Calculated properties

DFT-r2SCAN gives Rh1 Ru3 Sc4 [I4/mmm] a mean imaginary dielectric constant ε₂ due to interband transitions at wavelengths of 800 to 2500 nm of 12.
DFT-r2SCAN predicts that BaRu2Ga2B [P4/mmm] has a mean imaginary dielectric constant ε₂ due to interband transitions at wavelengths of 800 to 2500 nm of 14.
DFT-r2SCAN gives ZrNbP [Pnma] a mean imaginary dielectric constant ε₂ due to interband transitions at wavelengths of 800 to 2500 nm of 36.
DFT-r2SCAN gives As1 C1 Hf2 [P6$_{3}$/mmc] a mean imaginary dielectric constant ε₂ due to interband transitions at wavelengths of 800 to 2500 nm of 8.4.
DFT-r2SCAN predicts that Sc4C2BiSb [P-6m2] has a mean imaginary dielectric constant ε₂ due to interband transitions at wavelengths of 800 to 2500 nm of 27.
DFT-r2SCAN gives Ir2 La3 Si2 [Cmcm] a mean imaginary dielectric constant ε₂ due to interband transitions at wavelengths of 800 to 2500 nm of 38.
DFT-r2SCAN predicts that Ni4Cu2Si7 [C2/m] has a mean imaginary dielectric constant ε₂ due to interband transitions at wavelengths of 800 to 2500 nm of 32.
DFT-r2SCAN predicts that Rh5 Ta1 Ti4 [P4/mmm] has a mean imaginary dielectric constant ε₂ due to interband transitions at wavelengths of 800 to 2500 nm of 43.